Compound	Space group	System	Functional	Remark	Defect formation enthalpy ΔHf [eV]	experiment
PtNi3Si4	R3	Si_Pt^× center, pure-element reservoirs, 32-atom supercell	PET-MAD-S 1.6 (machine-learned potential)	-	3.01	-
carborundum (SiC)	I4/mmm	V_Si^× center, +2% biaxial (001) strain, 32-atom supercell, Si-rich conditions	vdW-DF-cx	doubtful: it includes the strain energy of another functional's geometry	2.37	-
Li16Nb2N8O	R-3	V_Li^× center (next to 6 Li, 3 N and 1 O), pure-element reservoirs, 27-atom supercell	SevenNet-l3i5 (machine-learned potential)	-	1.77	-
α-hafnium metal	-	V_Hf^× center, pure-element reservoirs, 36-atom supercell	r²SCAN	doubtful: it includes the strain energy of another functional's geometry	2.63	Hf (α (hcp), P63/mmc): vacancy formation energy = 2.45 eV
Hf3CN2	C2/m	V_Hf^× center (site 2 of 2), pure-element reservoirs, 30-atom supercell	r²SCAN	-	3.54	-
monoclinic InGaO3	-	Li_i^× center, pure-element reservoirs, 30-atom supercell	PBE+D3	doubtful: it includes the strain energy of another functional's geometry	-1.13	-
TaNbN2	P-6m2	neutral N vacancy, 36-atom cell, from the pure elements	GGA-PBEsol	-	3.07	-
ordered Hf0.5Zr0.5O2	P-4m2	V_Zr^× center, pure-element reservoirs, 24-atom supercell	GGA-PBEsol	-	16.47	-
HfSSe	P3m1	Se_S^× center, in-plane strain: +1.5% biaxial, plane: (0001), cell size: 27 atoms, μi = μi(pure element)	PBE+D3(BJ)	-	0.54	-
ordered AlAs0.25P0.75	P-43m	As_i^× center, pure-element reservoirs, 32-atom supercell	GGA-PBE	doubtful: it includes the strain energy of another functional's geometry	3.86	-
CuAu-ordered InGaSb2	P-4m2	neutral Ga-on-Sb antisite, 32-atom cell, from the pure elements	GGA-PBE	-	1.12	-
Ti4Ge3Si5	C2	neutral Ti vacancy (site 2 of 3), 36-atom cell, from the pure elements	DFT-LDA	doubtful: it includes the strain energy of another functional's geometry	3.86	-